- Ti6Sr2O13 [C2/m]: r2SCAN+U with independent particles and r2SCAN+U's gap, where absorption reaches 1 per μm (remark: by direct transitions alone, 0.06 eV above the indirect gap) threshold energy hν for an absorption coefficient of 1 per micron 0.87 eV
- stannite GaZn2CuSe4 [I-42m], gap: HSE06, wavelength: 589, thickness: 500: r2SCAN with independent particles and HSE06's gap, where absorption reaches 1 per μm threshold energy hν for an absorption coefficient of 1 per micron 1.88 eV
- ordered CdTe0.875S0.125 [P-42m]: an independent-particle absorption spectrum (r2SCAN, shifted to HSE06's gap) threshold energy hν for an absorption coefficient of 1 per micron 1.54 eV, Δn(ω→0) in the IPA 0.001, difference in optical absorption threshold between polarizations 0.01 eV, n(0) (IPA) 2.64, ε_∞ (IPA) 6.98, maximum theoretical power conversion efficiency (PCE) of a solar absorber layer 100 nm thick 18.6 %
- InGeTe3 [P-31m]: r2SCAN with independent particles and HSE06's gap, where absorption reaches 1 per μm (remark: by direct transitions alone, 0.81 eV above the indirect gap) threshold energy hν for an absorption coefficient of 1 per micron 1.48 eV
- GeNb2O6 [C2/c]: an independent-particle absorption spectrum (r2SCAN, shifted to G0W0's gap) (remark: by direct transitions alone, 0.06 eV above the indirect gap) threshold energy hν for an absorption coefficient of 1 per micron 3.31 eV
- Cu2SiSe3 [Cc]: r2SCAN with independent particles and HSE06's gap, where absorption reaches 1 per μm threshold energy hν for an absorption coefficient of 1 per micron 1.48 eV
- ordered In0.5Al0.5Sb [P-4m2]: an independent-particle absorption spectrum (r2SCAN+rVV10, shifted to HSE06's gap) threshold energy hν for an absorption coefficient of 1 per micron 1.36 eV, Δn(ω→0) in the IPA 0.005, difference in optical absorption threshold between polarizations 0.18 eV, n(0) (IPA) 3.39, ε_∞ (IPA) 11.47, maximum theoretical power conversion efficiency (PCE) of a solar absorber layer 50 nm thick 14.6 %
- GaZn2AgSe4 [I-42m], gap: HSE06, wavelength: 589, thickness: 500: r2SCAN with independent particles and HSE06's gap, where absorption reaches 1 per μm threshold energy hν for an absorption coefficient of 1 per micron 1.90 eV
- AgFe2Mo3O12 [P-1]: r2SCAN+U with independent particles and r2SCAN+U's gap, where absorption reaches 1 per μm threshold energy hν for an absorption coefficient of 1 per micron 0.81 eV
- Al3Ca3N5 [P-1]: r2SCAN+rVV10 with independent particles and HSE06's gap, where absorption reaches 1 per μm (remark: by direct transitions alone, 0.32 eV above the indirect gap) threshold energy hν for an absorption coefficient of 1 per micron 4.16 eV
- strontium azide [Fddd]: r2SCAN with independent particles and HSE06's gap, where absorption reaches 1 per μm (remark: 0.38 eV above the gap) threshold energy hν for an absorption coefficient of 1 per micron 5.34 eV
- Ba3Ge6O9N4 [P3], gap: HSE06, wavelength: 589, thickness: 500: r2SCAN with independent particles and HSE06's gap, where absorption reaches 1 per μm (remark: by direct transitions alone, 0.53 eV above the indirect gap) threshold energy hν for an absorption coefficient of 1 per micron 5.29 eV
- ordered Mg0.75Zn0.25O [Pm-3m]: an independent-particle absorption spectrum (r2SCAN+rVV10, shifted to HSE06's gap) (remark: by direct transitions alone, 1.11 eV above the indirect gap) threshold energy hν for an absorption coefficient of 1 per micron 5.37 eV
- FeCuPr2O6 [P21/c]: r2SCAN+U with independent particles and r2SCAN+U's gap, where absorption reaches 1 per μm (remark: by direct transitions alone, 0.35 eV above the indirect gap) threshold energy hν for an absorption coefficient of 1 per micron 0.98 eV
- tantalum(V) oxide [C2]: r2SCAN with independent particles and HSE06's gap, where absorption reaches 1 per μm (remark: by direct transitions alone, 0.53 eV above the indirect gap) threshold energy hν for an absorption coefficient of 1 per micron 4.43 eV
- warwickite-type MgScO4B, gap: G0W0, wavelength: 589, thickness: 500: r2SCAN with independent particles and G0W0's gap, where absorption reaches 1 per μm threshold energy hν for an absorption coefficient of 1 per micron 7.91 eV
- Fe2GeO4 [Fd-3m]: r2SCAN+U with independent particles and r2SCAN+U's gap, where absorption reaches 1 per μm (remark: 1.14 eV above the gap) threshold energy hν for an absorption coefficient of 1 per micron 2.79 eV
- Bi4Ta2O11 [P-1], gap: HSE06, wavelength: 589, thickness: 500: r2SCAN with independent particles and HSE06's gap, where absorption reaches 1 per μm threshold energy hν for an absorption coefficient of 1 per micron 4.17 eV
- MgMnTe2 [P-4m2], gap: HSE06, wavelength: 589, thickness: 200: r2SCAN with independent particles and HSE06's gap, where absorption reaches 1 per μm threshold energy hν for an absorption coefficient of 1 per micron 3.30 eV
- MgCu2SiTe3Se [Cm]: r2SCAN with independent particles and HSE06's gap, where absorption reaches 1 per μm (remark: by direct transitions alone, 0.16 eV above the indirect gap) threshold energy hν for an absorption coefficient of 1 per micron 1.75 eV
- Cu2SiTe3 [Cc], gap: own, wavelength: 589, thickness: 500: r2SCAN with independent particles and r2SCANh's gap, where absorption reaches 1 per μm (remark: by direct transitions alone, 0.14 eV above the indirect gap) threshold energy hν for an absorption coefficient of 1 per micron 1.08 eV
- Mo3AlMgLiO12 [R-3]: r2SCAN with independent particles and HSE06's gap, where absorption reaches 1 per μm (remark: by direct transitions alone, 0.12 eV above the indirect gap) threshold energy hν for an absorption coefficient of 1 per micron 5.62 eV
- VBa3O6 [Cmc21]: an independent-particle absorption spectrum (r2SCAN, shifted to HSE06's gap) threshold energy hν for an absorption coefficient of 1 per micron 1.23 eV, Δn(ω→0) in the IPA 0.841, n(0) (IPA) 2.18, ε_∞ (IPA) 4.76, maximum theoretical power conversion efficiency (PCE) of a solar absorber layer 50 nm thick 14.9 %, calculated offset of the absorption edge above E_g 0.10 eV
- La2Ba2Se5 [Cmce]: r2SCAN with independent particles and HSE06's gap, where absorption reaches 1 per μm threshold energy hν for an absorption coefficient of 1 per micron 2.24 eV
- ilmenite-type cadmium metagermanate: r2SCAN with independent particles and HSE06's gap, where absorption reaches 1 per μm (remark: by direct transitions alone, 0.30 eV above the indirect gap) threshold energy hν for an absorption coefficient of 1 per micron 3.68 eV
- spinel Sc2CdS4, gap: HSE06, wavelength: 589, thickness: 500: r2SCAN with independent particles and HSE06's gap, where absorption reaches 1 per μm threshold energy hν for an absorption coefficient of 1 per micron 2.16 eV
- ThTa2O7 [C2/m], gap: G0W0, wavelength: 589, thickness: 500: r2SCAN with independent particles and G0W0's gap, where absorption reaches 1 per μm (remark: 0.66 eV above the gap) threshold energy hν for an absorption coefficient of 1 per micron 5.27 eV
- Ga2Cu2Te3S [C2], gap: own, wavelength: 589, thickness: 500: r2SCAN with independent particles and HSEsol's gap, where absorption reaches 1 per μm threshold energy hν for an absorption coefficient of 1 per micron 1.62 eV
- Li2BaTe2 [I4/mmm]: r2SCAN+rVV10 with independent particles and HSE06's gap, where absorption reaches 1 per μm (remark: 0.36 eV above the gap) threshold energy hν for an absorption coefficient of 1 per micron 2.40 eV
- Cu5O10P2 [P-1]: r2SCAN+U with independent particles and r2SCAN+U's gap, where absorption reaches 1 per μm threshold energy hν for an absorption coefficient of 1 per micron 2.12 eV
- SnTi2O6 [P-31m], gap: HSE06, wavelength: 193, thickness: 500: r2SCAN with independent particles and HSE06's gap, where absorption reaches 1 per μm (remark: by direct transitions alone, 0.71 eV above the indirect gap) threshold energy hν for an absorption coefficient of 1 per micron 4.18 eV
- Ge2TeSe2 [Cc], gap: HSE06, wavelength: 589, thickness: 500: r2SCAN+rVV10 with independent particles and HSE06's gap, where absorption reaches 1 per μm (remark: by direct transitions alone, 0.17 eV above the indirect gap) threshold energy hν for an absorption coefficient of 1 per micron 1.86 eV